DFT results

[LAK on r2SCAN geometries] a-InGaZnO₄ at a low density of 5.24 g/cm³, H atom (neighbours In at 1.78 Å (which has 4 O), Zn at 1.88 Å (4 O); nearest O at 2.44 and 2.65 Å) at an O vacancy holding one H (charge 0; as H on metal; the missing O was bonded to 2 In and 2 Zn; nearest metals In at 2.0 Å, Zn at 2.2 Å, Zn at 2.2 Å, In at 2.2 Å and Ga at 2.7 Å) (remark: a learned potential made the glass; it may ionize in a larger cell; this form is never the stable one in HSE06): s-projected atomic spin population (PAW sphere) = 0.005 electrons